[DFT (PBEsol)] Ta₇Ni (space group I4/mmm): C33 = 273.6 GPa, C44 = 84.98 GPa, Hill-averaged Poisson ratio = 0.344, polycrystalline P-wave velocity = 4.337 km s⁻¹, polycrystalline transverse sound velocity = 2.115 km s⁻¹, θ_D from the mean sound velocity = 276.2 K
[DFT (PBEsol)] LiLaO2 (space group P4/nmm): C33 = 187.3 GPa, C44 = 1.74 GPa, Hill-averaged Poisson ratio = 0.409
[DFT (PBEsol)] Cd2SiO4 (space group I4/mmm): C33 = 268.8 GPa, C44 = 68.51 GPa, Hill-averaged Poisson ratio = 0.331, polycrystalline P-wave velocity = 6.408 km s⁻¹, polycrystalline transverse sound velocity = 3.222 km s⁻¹, θ_D from the mean sound velocity = 491.3 K
[r2SCAN meta-GGA] BaLaTi2N5 (space group P4/mmm): C33 = 237.3 GPa, C44 = 78.54 GPa, Hill-averaged Poisson ratio = 0.319, polycrystalline P-wave velocity = 6.524 km s⁻¹, polycrystalline transverse sound velocity = 3.361 km s⁻¹, θ_D from the mean sound velocity = 461.7 K
[r2SCAN meta-GGA] YTiTaO₆ (yttrium titanium tantalate) (space group P3̄1c): C33 = 192.5 GPa, C44 = 82.04 GPa, Hill-averaged Poisson ratio = 0.297, polycrystalline P-wave velocity = 6.692 km s⁻¹, polycrystalline transverse sound velocity = 3.596 km s⁻¹, θ_D from the mean sound velocity = 515.6 K
[DFT (PBEsol)] Hf₅ZrSe₃ (space group R3): C33 = 227.2 GPa, C44 = 90.20 GPa, Hill-averaged Poisson ratio = 0.320, polycrystalline P-wave velocity = 4.172 km s⁻¹, polycrystalline transverse sound velocity = 2.147 km s⁻¹, θ_D from the mean sound velocity = 261.5 K
[DFT (PBEsol)] Pt₆InAl (space group P4/mmm): C33 = 321.4 GPa, C44 = 103.4 GPa, Hill-averaged Poisson ratio = 0.345, polycrystalline P-wave velocity = 4.423 km s⁻¹, polycrystalline transverse sound velocity = 2.150 km s⁻¹, θ_D from the mean sound velocity = 290.2 K
[DFT (PBEsol)] HfRh₄Ag₂Si (space group P4/mmm) (remark: doubtful): C33 = 240.3 GPa
[r2SCAN meta-GGA] Y₃PtAg₂ (space group P4/mmm): C33 = 118.2 GPa, C44 = 33.62 GPa, Hill-averaged Poisson ratio = 0.323, polycrystalline P-wave velocity = 3.963 km s⁻¹, polycrystalline transverse sound velocity = 2.027 km s⁻¹, θ_D from the mean sound velocity = 238.1 K
[HSE06+D3] CBrN (space group R3m): C33 = 68.18 GPa, C44 = 1.38 GPa, Hill-averaged Poisson ratio = 0.275
[r2SCAN+rVV10] Pd2Te3 (space group R-3m): C33 = 89.79 GPa, C44 = 41.59 GPa, Hill-averaged Poisson ratio = 0.348, polycrystalline P-wave velocity = 3.653 km s⁻¹, polycrystalline transverse sound velocity = 1.765 km s⁻¹, θ_D from the mean sound velocity = 207.3 K
[DFT (PBEsol)] V₂Mn₃Au (space group P6₃/mmc): C33 = 386.9 GPa, C44 = 78.20 GPa, Hill-averaged Poisson ratio = 0.330, polycrystalline P-wave velocity = 6.036 km s⁻¹, polycrystalline transverse sound velocity = 3.042 km s⁻¹, θ_D from the mean sound velocity = 436.8 K
[HSE06 hybrid DFT] Ti₄MoIr₃ (space group I4/mmm), fixed Hf₄MoIr₃ cell: C33 = 237.8 GPa, C44 = 50.48 GPa, Hill-averaged Poisson ratio = 0.314, polycrystalline P-wave velocity = 3.964 km s⁻¹, polycrystalline transverse sound velocity = 2.064 km s⁻¹, θ_D from the mean sound velocity = 265.3 K
[DFT (PBEsol)] KTaSe₂ (space group P6₃/mmc): C33 = 132.7 GPa, C44 = 40.29 GPa, Hill-averaged Poisson ratio = 0.234, polycrystalline P-wave velocity = 4.171 km s⁻¹, polycrystalline transverse sound velocity = 2.459 km s⁻¹, θ_D from the mean sound velocity = 289.3 K
[optB88-vdW] NaZnP (space group P6̄m2): C33 = 48.36 GPa, C44 = 2.42 GPa, Hill-averaged Poisson ratio = 0.314
[DFT (PBEsol)] Mg₃HfAu₄ (space group P4/mmm): C33 = 128.7 GPa, C44 = 61.83 GPa, Hill-averaged Poisson ratio = 0.384
[r2SCAN meta-GGA] LaKF₄ (space group P4/mmm): C33 = 75.11 GPa, C44 = 23.29 GPa, Hill-averaged Poisson ratio = 0.286, polycrystalline P-wave velocity = 4.911 km s⁻¹, polycrystalline transverse sound velocity = 2.686 km s⁻¹, θ_D from the mean sound velocity = 346.5 K
[HSE12s] NiWP₂ (space group P6₃/mmc): C33 = 357.2 GPa, C44 = 154.1 GPa, Hill-averaged Poisson ratio = 0.259, polycrystalline P-wave velocity = 6.290 km s⁻¹, polycrystalline transverse sound velocity = 3.590 km s⁻¹, θ_D from the mean sound velocity = 503.1 K
[DFT (PBEsol)] Cu₄SnSb (space group P4mm): C33 = 194.5 GPa, C44 = 38.83 GPa, Hill-averaged Poisson ratio = 0.327, polycrystalline P-wave velocity = 4.339 km s⁻¹, polycrystalline transverse sound velocity = 2.200 km s⁻¹, θ_D from the mean sound velocity = 294.0 K
[DFT (PBEsol)] Bi₃O₄I (space group P4/mmm): C33 = 73.77 GPa, C44 = 27.28 GPa, Hill-averaged Poisson ratio = 0.273, polycrystalline P-wave velocity = 3.564 km s⁻¹, polycrystalline transverse sound velocity = 1.991 km s⁻¹, θ_D from the mean sound velocity = 248.2 K
[DFT (PBEsol)] Pd₅GaP (space group P4/mmm): C33 = 296.3 GPa, C44 = 72.33 GPa, Hill-averaged Poisson ratio = 0.329, polycrystalline P-wave velocity = 5.314 km s⁻¹, polycrystalline transverse sound velocity = 2.682 km s⁻¹, θ_D from the mean sound velocity = 367.4 K
[HSE06 hybrid DFT] Pt₅Li (space group P4/mmm): C33 = 120.1 GPa, C44 = 66.96 GPa, Hill-averaged Poisson ratio = 0.331, polycrystalline P-wave velocity = 3.312 km s⁻¹, polycrystalline transverse sound velocity = 1.666 km s⁻¹, θ_D from the mean sound velocity = 228.2 K
[r2SCAN meta-GGA] MgCoPb (space group P4/nmm): C33 = 132.6 GPa, C44 = 14.96 GPa, Hill-averaged Poisson ratio = 0.308
[HSE06 hybrid DFT] Sr₂MgSe₃ (space group P3̄m1), fixed Sr₂MgS₃ cell: C33 = 122.5 GPa, C44 = 56.75 GPa, Hill-averaged Poisson ratio = 0.297, polycrystalline P-wave velocity = 5.143 km s⁻¹, polycrystalline transverse sound velocity = 2.764 km s⁻¹, θ_D from the mean sound velocity = 319.0 K